Simulation summary

Within DFT (r2SCAN), Fe4AlSi3 (P4/mmm) is found to have a V/N of 10.4 Å³ per atom. Within DFT (r2SCAN), niobium tin carbide (R-3m) is found to have a V/N of 16.5 Å³ per atom. PbCu16Zn8Si7Te32 (P-42m) was studied in HSEsol, where its calculated VBM–CBM gap equals 0.60 eV. Within DFT (r2SCAN), Fe7Rh2Al (P4/mmm) is found to have a formation energy of -0.30 eV per atom. tin thiohypodiphosphate (P-31m) (spin-paired calculation) was studied in r2SCAN+rVV10, where its formation energy equals -0.34 eV per atom. Within DFT (r2SCAN), the (10-1) surface of Mg11GaSe8S4 (P1) (remark: perhaps lowered by a distortion) is found to have a surface energy γ of 0.67 J/m². cristobalite-type BPO4 (I-4) was studied in r2SCAN+rVV10, where its net magnetization equals 0.00 Bohr magnetons per atom. Within the study of doping limits (r2SCAN+rVV10, against HSE06's band edges), BaAl2Te4 (P4/nbm) is found to have a p-type doping limit relative to the valence band maximum of 0.11 eV, an n-type doping limit below the CBM of -0.13 eV and a larger of the n-type and p-type doping limits of 0.11 eV. Within DFT (r2SCAN), RaPdSi (P21/c) is found to have a modulus of rigidity (G) of 20 GPa and a Young's modulus of 53 GPa. Within DFT (r2SCAN), the (100) face of RbW2O6 (Pmma) is found to have a surface energy γ of 0.89 J/m². Within DFT (r2SCAN), Ni6Cu3Ga2Si (P-3m1) is found to have a B0 of 194 GPa. Within DFT (r2SCAN), La2YTa3O12 (C2/c) is found to have a V/N of 13.3 Å³ per atom. Within G0W0 from HSE06 with spin-orbit coupling, zinc metagermanate (C2/c) (start: HSE06) is found to have a calculated VBM–CBM gap of 5.16 eV. Within DFT (PBEsol), Au2Ti4N3 (P-3m1) is found to have a B0 of 219 GPa. Within DFT (r2SCAN), Zn4PS2Br (Pmn21) is found to have a density of 4.24 g/cm3, a formation energy with respect to competing phases of 15 meV atom⁻¹ and a cohesive energy of 2.82 eV per atom. chalcopyrite GaAlN2 was studied in DFT (r2SCAN), where its density equals 4.75 g/cm3, its formation energy with respect to competing phases equals 14 meV atom⁻¹ and its cohesive energy equals 5.13 eV per atom.